First-principles data

BaAgSF [P4/nmm], neutral vacancy on the barium sublattice, Ba-rich | r²SCAN | unrelaxed defect formation energy: 8.38 eV | total moment difference (final − initial): 0.0 Bohr magnetons
Tb4N2Se3 [C2/m], neutral vacancy on the nitrogen sublattice, N-rich | r²SCAN | unrelaxed defect formation energy: 4.35 eV